According to rigid-ion Morse (force field), ilmenite-type ZnTiO3 (space group R-3) (R-3 order with 25% unlike pairs) has a volume of 10.4 Å³ per atom.

At the r²SCAN+rVV10 level, Sn2H2Cl4 (space group P2_1/c, #14) shows a lattice constant a of 7.531 Å, a lattice constant b of 6.189 Å, a lattice constant c of 8.812 Å, a density of 3.220 g/cm³, a mean distance to the nearest neighbour of 2.022 Å and a β of the conventional cell of 106.8 °.